HSE06+D3(BJ) run on PtSnZrSe6 [Cm] finished: volume = 22.5 Å³/atom
r2SCAN+D3(BJ) run on InAlPAs [Pmm2], +1.5% uniaxial strain along [001], other dimensions held finished: strain energy = 1.780 meV atom⁻¹, uniaxial stress (tension positive) = 1.583 GPa